First-principles data

vdW-DF-cx predicts that RbClF (I4/mmm) has a bulk modulus K of 25 GPa.
PBEsol gives Se substituting for S in alpha-SnS (Pnma) (1 in 16) (remark: doubtful: it relaxed to a cell whose proportions differ from the given one's by over 8%) a ΔE_sub of 0.16 eV.
MACE-MPA-0 (machine-learned potential) gives Zn7S3Te4 (Imm2) a bulk modulus K of 46 GPa.
PBEsol predicts that a neutral Al-on-Cu antisite defect (AlCu) in PtAgCuAl3 (Pmm2) (simulation box of 24 atoms) has a D(E) averaged from about 0.4 eV below to about 0.4 eV above E_F of 0.379 states/eV per atom.
r²SCAN predicts that Al replacing Pt (AlPt) in PtAu2Cu4 (I4/mmm) (substituted fraction x = 1/4) has a cell length a of 5.374 angstrom, a c of 7.309 angstrom, an average distance from the dopant site to its 12 nearest neighbors of 2.626 angstrom and a relative change in mean atomic volume of -0.700 %.
PET-OMat-S (machine-learned potential) gives RhCo4 (R-3m) a formation energy per atom of 0.07 eV/atom.
PBEsol predicts that neutral H in an interstitial position (H_i) in Ta2W4Mo (R-3m) (pure-element reservoirs, 28-atom supercell) has an E_f of 0.17 eV.
HSE06 predicts that the (100) surface of CaNiSi3 (I4mm) (8.1 Å film) has a D(E) averaged from about 0.2 eV below to about 0.2 eV above E_F of 0.286 states/eV per atom.
r²SCAN gives Ta6Nb(100) surface (C2/m) (15.4-Å-thick slab) a mean nearest-neighbor separation of 2.790 angstrom, a film thickness (nucleus to nucleus) of 14.15 angstrom and a shortest interatomic distance d_min of 2.646 angstrom.
CAM-B3LYP gives In7GaTe3Se5 (P3m1) a theoretical width of the largest electronic gap close to E_F of 2.833 eV and a theoretical E_gap (HOMO-LUMO) of 2.833 eV.
LDA gives a 2D sheet of SbSe2 (C2/m) (2-layer stack) a theoretical minimum direct band gap of 1.092 eV.
PBEsol+D3(BJ) predicts that Ga4Al2PSb2As3 (P1) (remark: doubtful: it includes the strain energy of another functional's geometry) has a formation energy referenced to the R3 phases of Ga4Al2PAs5 and Ga4Al2PSb5 of 9.027 meV/atom.
mBEEF gives the (001) surface of CaAs2 (Pnma) (10.4 Å film) an electron work function of 3.66 eV.
HSE06 gives O replacing S (OS) in Ni5GeS2 (I4/mmm) (substituted fraction x = 1/8) (remark: doubtful: it includes the strain energy of another functional's geometry) a ΔE_sub of -0.96 eV.
HSE06+D3(BJ) gives Sb4As2Te3S (Cm) (remark: doubtful: it includes the strain energy of another functional's geometry) a formation energy referenced to the C2/m phases of Sb2AsS2 and Sb2AsTe2 of 15.34 meV/atom.
HISS+SOC gives HfPt2S6 (R-3) a theoretical band gap of 2.67 eV.
DD-PBE0 predicts that a neutral missing Ba atom (VBa) in BaCdS2 (Pnma) (simulation box of 32 atoms) (remark: doubtful: the run may have ended in a false, metastable or unconverged electronic or spin state) has a theoretical E_gap (HOMO-LUMO) of 0.000 eV, a total spin moment m_s of the cell of 0.500 μB and a maximum local spin moment of 0.088 μB.
TM predicts that SnGe3Se4S4 (P1) (remark: doubtful: it includes the strain energy of another functional's geometry) has a formation energy per atom of -0.36 eV/atom.
SG4 predicts that Pt3Al (I4/mcm) has a D(E) averaged from about 0.4 eV below to about 0.4 eV above E_F of 0.523 states/eV per atom.
HSE06 gives Se replacing Cl (SeCl) (4-fold site) in MgH2OCl2 (Pnma) (dopant: Se, 12.5%) (remark: doubtful) a theoretical width of the largest electronic gap close to E_F of 3.300 eV, a total spin moment m_s of the cell of 0.333 μB and a maximum local spin moment of 0.188 μB.
SCAN+rVV10 predicts that CdSiPAs(010) surface (Cc) (12.2-Å-thick slab) has an electron affinity χ of 4.31 eV.
r²SCAN predicts that V2CuNi (C2/m) (remark: doubtful: the cell and its end members may not have kept one structure) has a formation energy referenced to the Pmma phases of VNi and VCu of 23.72 meV/atom.
BLYP gives Ni6Au2Sn4BiSb (P1) (remark: doubtful: it includes the strain energy of another functional's geometry) a formation energy per atom of 0.01 eV/atom.
HISS predicts that NaLiO2(11-20) surface (P6_3/mmc) (8.2-Å-thick slab) has an electron affinity χ of 0.77 eV.